Computed values

Compound & Symmetry & System & Method & Average DOS within approximately ±0.2 eV of the Fermi level [states/eV per atom] \\
\hline
Al6PdLa2 & - & slab cut parallel to the (10-10) plane, around 10 Å in thickness, indices relative to the ordered structure's axes, outermost Al exchanged for In & r²SCAN & 0.431 \\
AlV3 & #65 & (010)-oriented surface, 6.4 Å thick & GGA-PBEsol & 0.994 \\